compound & method & shortest distance to an Rh atom at the transition state of the lowest-barrier hop [angstrom] & saddle-point height over the outermost atom of the clean surface, lowest-energy hopping path [angstrom] & QTAIM (Bader) charge at the saddle point of the lowest-barrier hop [e] & absolute Hirshfeld spin moment of the adatom at the saddle point of the easiest hop [μB] \\
\hline
a single N adatom on Rh(110) & PBEsol & 1.91 & 0.59 & -0.74 & 0.00 \\